| compound | space group | case | functional | exfoliation energy E_exf from HSE06 with the MBD-FI dispersion correction [meV/Å²] |
|---|---|---|---|---|
| tetradymite (Bi2Te2S) | R-3m | scheme: MBD-FI, parts: layers | HSE06+MBD-FI (on r²SCAN+rVV10's structures) | 14.0 |
| cadmium hydroxide chloride | No. 186 | scheme: MBD-FI, parts: layers | HSE06+MBD-FI (on r²SCAN+rVV10's structures) | 39.4 |
| Nb2NiSe4 | No. 164 | scheme: MBD-FI, parts: layers | HSE06+MBD-FI (on r²SCAN+rVV10's structures) | 25.4 |
| 4H(a)-tantalum(IV) selenide | - | scheme: MBD-FI, parts: layers | HSE06+MBD-FI | 20.38 |